Q: What does PET-OMat-S (machine-learned potential) give for a neutral Cu vacancy (V<sub>Cu</sub>) (next to 10 Cu and 2 P) in Cu<sub>7</sub>P [Fm-3m] (32-atom cell, P-rich)?
A: The formation enthalpy is 0.57 eV.

Task: estimate the DFT (PBEsol) result for a neutral Zn-on-Zr antisite defect (Zn<sub>Zr</sub>) in Zn<sub>4</sub>AuZr [P6/mmm] (36-atom cell, from the pure elements).
Answer: formation enthalpy 1.98 eV

Task: estimate the PET-OMAD-S (machine-learned potential) result for a neutral Cu-on-Au antisite defect (Cu<sub>Au</sub>) (next to 2 Au and 10 Cu) in Cu<sub>7</sub>Au<sub>3</sub> [P-1] (30-atom cell, Cu-rich).
Answer: formation enthalpy 0.06 eV

Q: What does r2SCAN meta-GGA give for neutral B in an interstitial position (B<sub>i</sub>) in SiO<sub>2</sub> [P1] (24-atom cell, Si-rich)?
A: The formation enthalpy is 3.51 eV.